Simulation summary

The I1 stacking fault on (0001) in zinc oxide (space group P6₃mc, hexagonal) (2% in-plane biaxial tension (strain)) was studied in HSE06 on r2SCAN geometries, where its step in an electron's potential energy across the fault (going towards the cation face) equals -0.154 eV.